- Ag2GeS2Se (space group #36), (1 1 0)-oriented surface, 12.0 Å slab: HSE06 electron affinity (EA) 4.3 eV
- Y2Zn6Ge3 (space group P-62m), (10-10) surface, 12.9 Å film: r2SCAN electron work function 3.8 eV
- Fe7B3 (space group #186), boron-site sulfur (S_B), 1 in every 12 substituted: r2SCAN (remark: doubtful: it includes the strain energy of another functional's geometry) substitutional energy 0.6 eV
- HgGeF6 (space group R-3): HSE06 calculated largest Eg near the Fermi energy 4.912 eV, calculated occupied-unoccupied gap 4.912 eV
- WMo, (100) surface slab, around 8 angstroms thick, outermost molybdenum swapped out for niobium: TASK density of electronic states g(E) within roughly 0.2 eV on either side of the Fermi level 0.708 states/eV per atom
- RbSe (space group #157), selenium-site tellurium (Te_Se) (site 2 of 2), 1 in every 18 substituted: r2SCAN substitutional energy 0.2 eV
- TiVO3 (space group R32), neutral O vacancy (site 1 of 2), 40-atom cell, from the pure elements: HSE06 (remark: not the ground state; doubtful: it includes the strain energy of another functional's geometry) energy of formation 6.0 eV
- NbSeSI2 (space group P-1), sheet, 1 layer: HSE06+D3 ionization energy 5.8 eV
- VW2GeSi5 (space group I4mm), Mo substituting for V, 1 in 4: HSE06 density of electronic states g(E) within roughly 0.4 eV on either side of the Fermi level 0.195 states/eV per atom
- TaW (space group #2), neutral vacancy on the tungsten sublattice (V_W) (site 4 of 4), W-rich environment, 32 atoms per supercell: vdW-DF (remark: doubtful: it includes the strain energy of another functional's geometry) energy of formation 3.9 eV
- SrMoF6 (space group P312): r2SCAN+D3(BJ)-ATM max. atomic spin moment ms 1.281 μB
- Ni2CuSn (space group #225): SCAN+rVV10 density of electronic states g(E) within roughly 0.4 eV on either side of the Fermi level 0.568 states/eV per atom